DFT-r2SCAN predicts that In2Si2O7 (Fd-3m) (+1.8% shear strain between [001] and [110]) (remark: doubtful) has a hole conductivity effective mass (directional harmonic mean) of 1.638 mₑ. DFT (LDA) gives monoclinic C8H18N2Se4 (C2/m) (on the lattice of C8H18N2S4) a hole conductivity effective mass (directional harmonic mean) of 2.947 mₑ. DFT-PBEsol predicts that K5CuAs2 (R-3m) (remark: doubtful) has a hole conductivity effective mass (directional harmonic mean) of 3.083 mₑ. DFT (LDA) predicts that triclinic C4H8N10O8 (P-1) (remark: doubtful) has a hole conductivity effective mass (directional harmonic mean) of 7.336 mₑ. DFT-r2SCAN gives rhombohedral BiInNa2Cl6 (R3) a hole conductivity effective mass (directional harmonic mean) of 1.895 mₑ. LAK gives TeO2 (Ima2) (remark: doubtful) a hole conductivity effective mass (directional harmonic mean) of 1.931 mₑ. optB88-vdW gives tetragonal RbF5 (I4_1/amd) (on the lattice of KF5) a hole conductivity effective mass (directional harmonic mean) of 0.407 mₑ. mBJ predicts that Ba2AlTaO6 (Fm-3m) (remark: doubtful) has a hole conductivity effective mass (directional harmonic mean) of 1.380 mₑ. HSE06+D3(BJ) gives triclinic C2H18ZnN2O12S2 (P-1) (at 1 GPa) (remark: doubtful) a hole conductivity effective mass (directional harmonic mean) of 4.693 mₑ. mBJ gives cubic TlCaNaSi (F-43m) (remark: doubtful: the gap is so narrow that the bands may be inverted) a hole conductivity effective mass (directional harmonic mean) of 0.116 mₑ. mTASK predicts that zinc-blende GaN (F-43m) (-1.6% uniaxial strain along [110]) has a hole conductivity effective mass (directional harmonic mean) of 0.414 mₑ. Measurements on unstrained GaN (hexagonal, P63mc) find a hole mass of 0.6 m_e (298 K). optPBE-vdW predicts that orthorhombic Br3F (Cmc2_1) (at 6 GPa) has a hole conductivity effective mass (directional harmonic mean) of 1.418 mₑ. r²SCAN+rVV10 gives 2H-MoTe2 (+0.75% biaxial strain in the (11-20) plane) a hole conductivity effective mass (directional harmonic mean) of 1.365 mₑ, an E(ε) − E(0) of 0.792 meV per atom and an avg. in-plane stress (+ = tension) of 0.646 GPa. HSE06+D3(BJ) gives monoclinic C5H5ClIAs (P2_1/m) (at 3 GPa) (remark: doubtful) a hole conductivity effective mass (directional harmonic mean) of 2.028 mₑ. mBJ predicts that monoclinic BaCF (C2/m) (remark: doubtful) has a hole conductivity effective mass (directional harmonic mean) of 8.236 mₑ. r²SCAN+D3(BJ) predicts that monoclinic C10H24P2O4 (C2/m) (remark: doubtful) has a hole conductivity effective mass (directional harmonic mean) of 2.607 mₑ. DFT (LDA) predicts that triclinic SnPbTe2 (P-1) (remark: doubtful: the gap is so narrow that the bands may be inverted) has a hole conductivity effective mass (directional harmonic mean) of 0.118 mₑ. Experiment gives Pb0.50Sn0.50Te (alloy) a hole mass of 0.385 m_e (4.5e+20 carriers per cm³, 77 K, electric susceptibility mass, p-type, infrared reflectivity). rVV10 gives triclinic C7H5Br2NO2 (P-1) (-3% uniaxial strain along [001]) a hole conductivity effective mass (directional harmonic mean) of 3.047 mₑ, an E(ε) − E(0) of 0.182 meV per atom and a tension-positive uniaxial stress of -0.177 GPa. MVS gives tetragonal Pb2HFBr2 (P-4m2) a hole conductivity effective mass (directional harmonic mean) of 0.615 mₑ. DFT-r2SCAN predicts that trigonal Mg7CdS6Se2 (P3m1) (+1% biaxial strain in the (0001) plane) has a hole conductivity effective mass (directional harmonic mean) of 0.715 mₑ, an E(ε) − E(0) of 1.453 meV per atom and an avg. in-plane stress (+ = tension) of 1.022 GPa. DFT-r2SCAN gives tetragonal SnMgNa2S4 (I-42m) (remark: doubtful) a hole conductivity effective mass (directional harmonic mean) of 0.829 mₑ. DFT-r2SCAN predicts that trigonal Li14P2N6O3 (P-3) (+1.2% biaxial strain in the (0001) plane) (remark: doubtful) has a hole conductivity effective mass (directional harmonic mean) of 2.608 mₑ. DFT-r2SCAN gives rhombohedral HfBi2BaO6 (R3) (+2.25% shear strain between [0001] and [1-100]) (remark: doubtful) a hole conductivity effective mass (directional harmonic mean) of 2.046 mₑ. DFT-PBEsol gives Al4SnGeTe2 (I-4) (+2.4% uniaxial strain along [110], other dimensions held) a hole conductivity effective mass (directional harmonic mean) of 0.171 mₑ, an E(ε) − E(0) of 4.227 meV per atom and a tension-positive uniaxial stress of 2.013 GPa. PBEsol+D3(BJ) predicts that LuI3 (P63/m) has a hole conductivity effective mass (directional harmonic mean) of 0.454 mₑ. DFT (LDA) predicts that triclinic C9H7N5 (P-1) (at 3 GPa) (remark: doubtful) has a hole conductivity effective mass (directional harmonic mean) of 2.540 mₑ. r²SCAN+D3(BJ) predicts that In2Se5 (Cc) (-3% uniaxial strain along [100]) has a hole conductivity effective mass (directional harmonic mean) of 1.128 mₑ, an E(ε) − E(0) of 4.222 meV per atom and a tension-positive uniaxial stress of -1.627 GPa. DFT-PBEsol gives monoclinic AuAgK2Se2 (C2/m) (on the lattice of K2AgAuS2) a hole conductivity effective mass (directional harmonic mean) of 0.663 mₑ, a Voigt–Reuss–Hill shear modulus of 10.04 GPa, an E_Hill of 26.90 GPa, a ν_VRH of 0.339 and a longitudinal wave speed c_L in a polycrystal of 2.688 km/s. DFT-PBEsol predicts that monoclinic Cd4HgTe5 (Cm) (on the lattice of HgZn4Te5) has a hole conductivity effective mass (directional harmonic mean) of 0.127 mₑ. DFT-PBEsol predicts that MgGa2SnN4 (Pmm2) (remark: doubtful) has a hole conductivity effective mass (directional harmonic mean) of 1.209 mₑ. HISS gives rhombohedral Ni2AgIO6 (R3) (remark: not the ground state; doubtful) a hole conductivity effective mass (directional harmonic mean) of 3.393 mₑ. WC predicts that HfGeSi4N8 (Pm) has a hole conductivity effective mass (directional harmonic mean) of 1.190 mₑ.